Crystal, Symmetry, Case, Functional, Remark, Result
the reaction CH3C(O)CC(CH3)O* → CH3CCC(CH3)O* + O* on Al/Rh-terminated RhAl(110) precovered with 5.9 O per nm², -, 1.01 nm² cell, harmonic transition-state theory on r2SCAN+rVV10//rev-vdW-DF2, the same calculation in rev-vdW-DF2 missed its lab check on clean surfaces' barriers; the surface itself rearranges, "log10 kf(200 °C) in s⁻¹ 6.5; log10 kf(300 °C) in s⁻¹ 7.5; log10 kf(400 °C) in s⁻¹ 8.2; log10 of the reverse rate constant in s⁻¹ at 300 °C, per site at unit coverages 0.2"
"bare, unpassivated (001) surface of the C54 polymorph of TiSi₂", -, "Cl atom (bonded to Ti of the surface) of reacted SiH3Cl (split into SiH3 (on Si and Ti) and Cl (on Ti)), coverage 0.64 × 10¹⁴ cm⁻²", PBEsol ΔSCF on r2SCAN+rVV10 geometries, "its lab check passed, but had no case like this; the thin slab distorts; the surface is metastable, as it has a lower form; other products may be lower", "Cl 2p3/2 core-level binding energy (CLBE, Fermi-level reference, aligned to one measured peak) 198.08 eV"
tantalum disilicide, #180, "unsupported (101̄1) film with a thickness of 0.78 nm, made, 20-layer slab, Si-terminated on both sides, outermost Si–Si interlayer spacing 0.67 Å before relaxation, transport along [12̄10] at 300 K", RPBE on rescaled r2SCAN geometries, not checked against measurements, "ballistic conductance per unit width 1.94 G₀/nm; conductance per unit cross-section in the ballistic limit 0.191 ×10¹⁵ S/m²; ballistic conductance per unit area normalised by its bulk value 0.518; bulk-normalized conductivity (CRTA, same τ as bulk) 0.211"
"amorphous mixed oxide of indium, gallium and zinc in the atomic proportions 1:1:4", -, "O atom (bonded to 2 In and 2 Zn; 3.54 Å from the defect) at an O vacancy (charge 0; the missing O was bonded to 1 In and 3 Zn; nearest metals Zn at 1.5 Å, Zn at 1.6 Å, Zn at 1.6 Å, In at 2.4 Å and Zn at 3.6 Å)", LAK on r2SCAN geometries, "such values missed their lab check; a learned potential made the glass; the sign means little, as η is near 1", C_Q(¹⁷O) -2.64 MHz
C₂H₂* → CHC* + H* on Ru/Si-terminated CsCl-type RuSi(110) with 14.4 Si/nm² preadsorbed, -, surface cell area 0.97 nm², optB88-vdW//rev-vdW-DF2, not checked against measurements; the surface itself rearranges; an adsorbed state may be short-lived, ΔE of reaction with adsorbates at infinite separation 0.72 eV
5L WS₂ (AbA/CaC/AbA/BaB/AcA), -, "stacking notation starts at the bottom, capitals mark anions", optB86b-vdW, not checked against measurements; this method probably binds layers somewhat too strongly, binding energy per interface between layers 25.17 meV/Å^2
monoclinic hafnium dioxide, #14, "beryllium on the hafnium site, charge -1, spin 1/2, about C1 symmetry, nucleus: O with 3 Hf at 2.09 to 2.18 Å and 1 O at 2.19 Å, 2.19 Å from the atom with the most spin", DD-PBE0 on HSE06 geometries, this charge is never the stable one, isotropic part of the ¹⁷O hyperfine tensor -53.8 MHz; anisotropic part b of the ¹⁷O hyperfine interaction (A∥ = a_iso + 2b) -50.5 MHz; ¹⁷O quadrupole coupling constant -5.57 MHz; N↑ − N↓ in the atom's Voronoi cell 0.311 electrons
the aqueous oxidation of the Si-Si bond of SiH(SiH3)F-SiH3 (a cluster model of silicon) by H2O2 with HCl, -, "3 further explicit waters, etchant at 1 mol/L, its parts already together, multistep oxidation", B3LYP-D4/C-PCM, this method missed its lab check, Gibbs free energy increase at 25 °C between the two points that define the ωB97M-V barrier 83.8 kJ/mol
gas-phase dissociation Co(vtms)(CO)(NO) → Co(vtms)(NO) + CO, -, vtms: vinyltrimethylsilane, ωB97M-V//ωB97X-D3(BJ), not checked against measurements; far from the other functionals; spin-contaminated, BDE(0 K) 1.12 eV
"amorphous mixed oxide of indium, gallium and zinc in the atomic proportions 3:2:1", -, "Zn atom (bonded to 4 O; 3.53 Å from the defect) at an O vacancy (charge 0; the missing O was bonded to 3 In; nearest metals In at 1.7 Å, In at 2.0 Å, In at 2.3 Å, Ga at 3.0 Å and Ga at 3.5 Å)", HSE06 on r2SCAN geometries, "such values missed their lab check; a learned potential made the glass; the sign means little, as η is near 1", ⁶⁷Zn quadrupole coupling C_Q (eQV_zz/h) -7.5 MHz
"atomic N adsorbed on bare tetragonal W2N(001), of the β-Mo2N type", -, coverage of 0.68 × 10¹⁴ cm⁻², rev-vdW-DF2, "the same calculation in r2SCAN+rVV10 missed its lab check; the surface is metastable, as it has a lower form", "Ead (negative values indicate attraction to the surface) -6.10 eV; adsorption energy per half N₂ molecule consumed, free N₂ as reference -0.94 eV"
"amorphous mixed oxide of indium, gallium and zinc in the atomic proportions 5:1:3", -, "O atom (bonded to 2 In, 1 Ga and 1 Zn; 3.07 Å from the defect) at an O vacancy with one H 2.5 Å away (charge -1; as H on metal; the missing O was bonded to 2 In, 1 Ga and 1 Zn; the metals nearest to the vacant site are In at 1.8 Å, In at 1.9 Å, In at 2.7 Å, In at 3.3 Å and Ga at 3.6 Å)", r²SCAN, "not checked against measurements; a learned potential made the glass; it may ionize in a larger cell; metals trap two of the electrons, and in HSE06 such forms are almost never as stable as charge +1; without the cell's charged background, about 0.2 eV higher per unit of positive charge; with the core hole its sign may differ", O 1s BE shift (initial state only) vs. mean O BE of the defect-free film -0.05 eV; change in the atom's initial-state O 1s binding energy on introducing the defect -0.07 eV
bulk fcc Cu without defects, -, "0 K tensile loading normal to (221̄), laterally clamped and unsheared, slip excluded by the minimal cell, tension-positive convention", RPBE, -, normal traction at 0% strain 0.0 GPa; normal traction at 3% strain 5.1 GPa; normal traction at 6% strain 9.1 GPa; normal traction at 9% strain 12.3 GPa; normal traction at 12% strain 14.6 GPa; normal traction at 15% strain 16.0 GPa
the aqueous cleavage of the Ge-Si bond of GeH(OH)2-SiH3 (a cluster model of SiGe) by acid hydrolysis with H3O⁺, -, "3 further explicit waters, etchant at 1 mol/L, dissociative path", LC-ωPBE-D3(BJ)/SMD//B3LYP-D4, "this method missed its lab check; the change with temperature is unreliable; probably too high, as the hydronium must stay beside the bond; ωB97M-V's barriers for Ge and SiGe are far above those from measured etch rates", log10 of the per-bond transition state theory rate in s⁻¹ at 80 °C in 1 M etchant -20.8; log10 of the per-bond transition state theory rate in s⁻¹ at 160 °C in 1 M etchant -16.3
bare VN(100), -, "recoil ejection of N from the surface, kick along the outward normal to the N atom, which has 5 N-V bonds to the surface and lies 0.09 Å below the highest atom, 0.67 nm² cell at 0 K, one trajectory after a recoil of 8.088 eV", r2SCAN molecular dynamics, -, kinetic energy of the nitrogen atom's motion normal to the surface at 5.2 fs into the trajectory 7.20 eV; kinetic energy of the nitrogen atom's motion normal to the surface at 10.95 fs into the trajectory 5.23 eV; kinetic energy of the nitrogen atom's motion normal to the surface at 16.74 fs into the trajectory 3.25 eV; kinetic energy of the nitrogen atom's motion normal to the surface at 26.14 fs into the trajectory 1.57 eV; kinetic energy of the nitrogen atom's motion normal to the surface at 39.63 fs into the trajectory 0.82 eV; kinetic energy of the nitrogen atom's motion normal to the surface at 56.33 fs into the trajectory 0.54 eV
Mg-for-Hf substitution at the (100)-plane 180° ferroelectric domain wall in o-phase (Pca2_1) HfO₂, -, "tetragonal distortion reversed and polar layers not offset, charge -2, defect at fractional (0, 0, 0) of the non-polar parent cell, one defect per 51 Å² of wall, wall migrating with O moving across the cation plane", HSE06 on r2SCAN+rVV10 geometries, not checked against measurements, "domain-wall motion barrier without the defect, for the same wall area 0.097 eV"